{"formula": "tetragonal CaPdPtGe2", "sg": "I-4m2", "case": "Au substitutional on Pd, 1 in 5", "xc": "r2SCAN", "density of electronic states g(E) within roughly 0.4 eV on either side of the Fermi level [states/eV per atom]": 0.424}
{"formula": "Li2YScSe4", "sg": "P2/m", "case": "neutral Y-on-Li antisite (site 2 of 2), 32-atom cell, from the pure elements", "xc": "r²SCAN+D3(BJ)", "energy of formation [eV]": -0.6}
{"formula": "trigonal Sn2Se3", "sg": "P-3m1", "case": "two-dimensional (2D) nanosheet, 1 layer", "xc": "optB88-vdW", "density of electronic states g(E) within roughly 0.2 eV on either side of the Fermi level [states/eV per atom]": 0.497}
{"formula": "orthorhombic CaPtGa2", "sg": "Cmcm", "case": "(010) facet, 15.1 Å film", "xc": "HSE06", "density of electronic states g(E) within roughly 0.2 eV on either side of the Fermi level [states/eV per atom]": 0.454}
{"formula": "hexagonal Sc4GaC2Sb", "sg": "P-6m2", "case": "neutral C monovacancy, 32-atom cell", "xc": "r²SCAN+SOC", "density of electronic states g(E) within roughly 0.4 eV on either side of the Fermi level [states/eV per atom]": 0.414}
{"formula": "tetragonal Hf3RhCu2", "sg": "P4/mmm", "case": "(101) facet, 9.2 Å film", "xc": "mBEEF", "calculated band-gap energy [eV]": 0.0}
{"formula": "GaAl4P4As", "sg": "Cm", "case": "(010) surface, 5.8 Å film", "xc": "HSEsol", "remark": "doubtful: it includes the strain energy of another functional's geometry", "E_surf [J/m^2]": 1.1}
{"formula": "tetragonal Pd5Zn4Al", "sg": "P4/mmm", "case": "(110) facet, 6.6 Å film", "xc": "BEEF-vdW", "remark": "doubtful: it includes the strain energy of another functional's geometry", "E_surf [J/m^2]": 1.1}
{"formula": "cubic VPt3", "sg": "Pm-3m", "xc": "LDA", "calculated band-gap energy [eV]": 0.0}
{"formula": "hexagonal CdBr2", "sg": "P63mc", "case": "two-dimensional (2D) nanosheet, 2 layers", "xc": "GW (G₀W₀@r²SCAN)", "calculated min. direct gap [eV]": 5.460, "experiment": "bulk CdBr2 (R-3m): band gap = 4.5 eV"}
{"formula": "Ta3MoW4B4", "sg": "Amm2", "xc": "r2SCAN", "crystallographic density Dx [g/cm^3]": 15.39, "mean nearest-neighbor separation [Å]": 2.310, "unit-cell edge length a [Å]": 4.837, "unit cell dimension b [Å]": 7.960, "length of lattice vector c [Å]": 7.941, "average distance from Ta to its 15 nearest neighbors [Å]": 2.819}
{"formula": "tetragonal NaAg2Cl3", "sg": "I4/mmm", "case": "Se substitutional on Cl (next to 5 Ag and 1 Na), 1 in 15", "xc": "HSE06", "calculated largest energy gap near the Fermi level [eV]": 2.358, "calculated gap between the highest occupied and lowest unoccupied levels [eV]": 0.000}
{"formula": "rhombohedral Sr2FeAuO6", "sg": "R-3", "xc": "PBEsol", "remark": "not the ground state", "total magnetic moment per atom [μ_B/atom]": 0.4}
{"formula": "ZrNiGe", "sg": "P4/nmm", "xc": "PET-OMat-S (machine-learned potential)", "remark": "without LO-TO splitting", "maximum zone-center phonon frequency (no LO-TO splitting) [cm-1]": 256}
{"formula": "tetragonal NaBH4", "sg": "P42/nmc", "case": "(110) facet, 9.0 Å film", "xc": "BEEF-vdW", "ionization potential [eV]": 7.5}
{"formula": "tetragonal SrHfO3", "xc": "HSE06", "unit-cell edge length a [Å]": 5.730, "length of lattice vector c [Å]": 8.255}
{"formula": "monoclinic ordered Zr0.5Ti0.5Te2", "sg": "P2/m", "xc": "LDA", "density of electronic states g(E) within roughly 0.4 eV on either side of the Fermi level [states/eV per atom]": 0.466}
{"formula": "cubic Sc3SnO", "sg": "Pm-3m", "case": "C substitutional on O, 1 in 8", "xc": "r²SCAN+D3(BJ)-ATM", "density of electronic states g(E) within roughly 0.4 eV on either side of the Fermi level [states/eV per atom]": 0.860}
{"formula": "monoclinic AuSn4Sb2", "sg": "C2/m", "xc": "PET-OMAD-S (machine-learned potential)", "lowest zone-centre optic mode frequency (negative when imaginary) [cm-1]": 27.43}
{"formula": "monoclinic Sr2CuAgZn", "sg": "Cm", "xc": "LDA", "cell volume per atom [Å^3/atom]": 23}
{"formula": "tetragonal Cu2NiAlTe4", "sg": "I-42m", "xc": "PET-OMat-S (machine-learned potential)", "elastic tensor component C44 [GPa]": 10.53, "highest zone-center phonon frequency of the computed cell [cm-1]": 278.6, "Cu3AlTe4–Ni3AlTe4 mixing energy (I-42m endmembers as reference) [meV atom⁻¹]": 4.543, "νH": 0.431, "polycrystalline longitudinal elastic wave velocity vl [km s⁻¹]": 3.362, "isotropic aggregate VS [km s⁻¹]": 1.169}
{"formula": "AlBNP", "sg": "Pmc21", "case": "Ge substituting for B, 1 in 8", "xc": "OFR2", "remark": "doubtful: it includes the strain energy of another functional's geometry", "energy of substitution [eV]": 2.2}
{"formula": "tetragonal PtCu2", "sg": "I41/amd", "xc": "HSE12s", "density of electronic states g(E) within roughly 0.4 eV on either side of the Fermi level [states/eV per atom]": 0.270}
{"formula": "InP", "case": "slab model of the (110) surface, about 10 Å thick, with N for the outermost P", "xc": "PBEsol", "mean nearest-neighbor separation [Å]": 2.326, "distance between the outermost atomic planes [Å]": 7.415, "distance from a substituted site to the nearest host atom in the film [Å]": 2.141}